Crystal & Symmetry & Case & measured & Theory & Calculated E$_{g}$ (direct) [eV] \\
\hline
Sn3SiO8 & R-3 & - & - & M06-2X & 7.243 \\
Mg3Ga2O6 & R3m & on the lattice of Mg3In2O6 & - & evGW0@r2SCAN & 3.510 \\
In$_{3}$Al$_{2}$GaSb$_{6}$ & P31m, no. 157 & (0001)-plane biaxial strain: +0.75% & - & LDA & 0.156 \\
Li$_{2}$GaBS$_{4}$ & I$\bar{4}$, no. 82 & - & - & optB86b-vdW & 3.036 \\
Sr$_{2}$ZnSbBi & Pmmn, no. 59 & - & - & M06-SX & 0.335 \\
InAl3Sb4 & Pmm2 & +1.6% uniaxial strain along [100], other dimensions held & - & PBEsol & 0.817 \\
rhombohedral perovskite lanthanum aluminium oxide & - & (10$\bar{1}$0)-plane biaxial strain: +2.4% & unstrained LaAlO3 (perovskite, R-3c): band gap 5.6 eV & HSE06 & 5.101 \\
BNbO$_{4}$ & F$\bar{4}$3m, no. 216 & ε$_{biax}$ = +2% in the (001) plane, all other strains zero & - & r2SCAN+D3(BJ) & 4.935 \\
Al$_{2}$SSe$_{2}$ & Imm2, no. 44 & constrained to the Ga$_{2}$SSe$_{2}$ lattice & - & HLE17 & 3.111 \\
HfSiC$_{2}$ & P3m1, no. 156 & - & - & MN12-SX & 2.169 \\
alpha-elemental boron & - & - & B (amorphous): smallest direct gap 2.08 eV (298 K, onset of direct absorption, tentative assignment, 0.37 um film, optical absorption) & r2SCAN & 2.041 \\
CdSnS2 & R-3m & - & - & HISS & 0.969 \\
GaAl$_{3}$P$_{3}$Sb & Cm, no. 8 & at p = 2 GPa & - & MN12-SX & 1.077 \\
BiSb$_{3}$S$_{4}$Te$_{2}$ & Cm, no. 8 & +2% uniaxial deformation along [010] & - & r2SCAN+D3(BJ)-ATM+SOC & 0.354 \\
InGa$_{2}$AlAs$_{4}$ & I$\bar{4}$, no. 82 & - & - & MS2 & 1.064 \\
BeCdSe$_{2}$ & Cm, no. 8 & (010)-plane biaxial strain: -1.5% & - & PBE0 & 3.321 \\